Q: What does DFT-PBEsol give for the (001) surface of orthorhombic CaLiSb [Pnma] (d_slab = 16.4 Å)?
A: The γ_surf is 0.8 J m-2.

Task: estimate the rMS-RPBEl result for the (11-20) surface of AuInSn2 [R3m] (4.3 Å film) (remark: doubtful: it includes the strain energy of another functional's geometry).
Answer: γ_surf 0.5 J m-2

Task: estimate the HISS result for the (110) surface of tetragonal In2Zr4N [I41/amd] (d_slab = 7.8 Å) (remark: doubtful: it includes the strain energy of another functional's geometry).
Answer: γ_surf 2.0 J m-2

Q: What does SevenNet-l3i5 (machine-learned potential) give for the (010) surface of monoclinic UCaBa2O6 [P21/c] (d_slab = 9.1 Å)?
A: The γ_surf is 1.0 J m-2.

Task: estimate the DFT-r2SCAN result for the (110) surface of tetragonal InZnSr4 [P4/mmm] (d_slab = 8.4 Å).
Answer: γ_surf 0.5 J m-2

Task: estimate the DFT (LDA) result for the (001) surface of orthorhombic CoLaGe2 [Cmcm] (d_slab = 10.5 Å) (remark: doubtful: it includes the strain energy of another functional's geometry).
Answer: γ_surf 1.5 J m-2

Q: What does BLYP give for the (001) surface of CuIrS2 [C2/m] (12.2 Å film) (remark: doubtful: it includes the strain energy of another functional's geometry)?
A: The γ_surf is 0.6 J m-2.

Q: What does DFT-PBEsol give for the (110) surface of tetragonal W8V [I4/mmm] (d_slab = 6.6 Å)?
A: The γ_surf is 3.6 J m-2.

Q: What does DFT-r2SCAN give for the (010) surface of orthorhombic Mo4WGe10 [Fmmm] (d_slab = 8.2 Å)?
A: The γ_surf is 1.5 J m-2.

Task: estimate the PET-OMat-S (machine-learned potential) result for the (11-20) surface of rhombohedral ScRbS2 [R-3m] (d_slab = 7.6 Å).
Answer: γ_surf 0.4 J m-2

Task: estimate the BLYP result for the (010) surface of monoclinic CoLaN3 [C2/m] (d_slab = 4.0 Å) (remark: doubtful: it includes the strain energy of another functional's geometry).
Answer: γ_surf 0.6 J m-2

Task: estimate the PET-OMat-S (machine-learned potential) result for the (110) surface of Sc4AgZn [P4/mmm] (6.9 Å film).
Answer: γ_surf 1.0 J m-2